DFT results

* Ba2FeNbO6 (P4/mmm), Hf substituting for Nb, 1 in 4: r2SCAN meta-GGA (remark: not the ground state) substitution energy E_sub -1.5 eV
* Au5Ag5Sn2 (C2/m), Pd substituting for Au (next to 7 Ag, 3 Au and 2 Sn), 1 in 15: r2SCAN meta-GGA (remark: doubtful) substitution energy E_sub -0.4 eV
* LaAl3Ge2 (lanthanum aluminum germanide) (P63/mmc), Zn on the Al site (7-fold site), 1 in 18: r2SCAN meta-GGA substitution energy E_sub 0.0 eV
* Nb4Pt5Sn5 intermetallic (P1), Ni on the Pt site (7-fold site), 1 in 10: SOGGA11 (remark: doubtful: it includes the strain energy of another functional's geometry) substitution energy E_sub 1.0 eV